harmonic transition-state theory on optB88-vdW//rev-vdW-DF2 predicts that the reaction Ni(acac)* + H* → Ni* + Hacac* on Ni/Si-terminated NiSi(010) (axes b < a < c) (Hacac: acetylacetone (enol), acac: acetylacetonate) (remark: the same calculation in rev-vdW-DF2 missed its lab check on barriers; the saddle is only one stage's, and another may be higher; DFT didn't follow the whole path) has a log10 of the forward rate constant in s⁻¹ (200 °C, per site at unit coverages) of 1.7, a log10 of the forward rate constant in s⁻¹ (300 °C, per site at unit coverages) of 4.0, a log10 of the forward rate constant in s⁻¹ (400 °C, per site at unit coverages) of 5.7 and a log10 of the backward rate constant in s⁻¹ (300 °C, per site at unit coverages) of 2.0.
harmonic transition-state theory on RPBE//rev-vdW-DF2 predicts that the reaction IrO(CH2CHCHCH2)* → Ir(CH2CHCHCH2)* + O* on Ir(211) has a log10 of the forward rate constant in s⁻¹ (200 °C) of 8.3, a log10 of the forward rate constant in s⁻¹ (300 °C) of 9.2, a log10 of the forward rate constant in s⁻¹ (400 °C) of 9.8 and a log10 of the backward rate constant in s⁻¹ (300 °C, per site at unit coverages) of 2.2.
harmonic transition-state theory on r2SCAN+rVV10//rev-vdW-DF2 gives the reaction HCOOH* → COOH* + H* on Ru(10-15) precovered with 8.9 CO per nm² (1.35 nm² cell) (remark: the same calculation in rev-vdW-DF2 missed its lab check on clean surfaces' barriers; the layer rearranges into a higher form than its reference, and a lower one may exist; the barrier may be too high, as the path starts above the reactants' lowest state; the search may have missed a lower arrangement of the layer) a log10 of the forward rate constant in s⁻¹ (200 °C) of 8.8, a log10 of the forward rate constant in s⁻¹ (300 °C) of 9.5, a log10 of the forward rate constant in s⁻¹ (400 °C) of 10.0 and a log10 of the backward rate constant in s⁻¹ (300 °C, per site at unit coverages) of 8.0.
harmonic transition-state theory on RPBE//rev-vdW-DF2 predicts that CH3CH2OH* → CH3CH2O* + H* on acac-precovered Rh(111) (1.9 acac/nm²) (1.57 nm² cell, acac: acetylacetonate) (remark: the barrier may be too high, as the path starts above the reactants' lowest state; the reactant is unbound in this method, so this means little) has a log10 of the forward rate constant in s⁻¹ (200 °C) of 2.3, a log10 of the forward rate constant in s⁻¹ (300 °C) of 4.1 and a log10 of the forward rate constant in s⁻¹ (400 °C) of 5.5.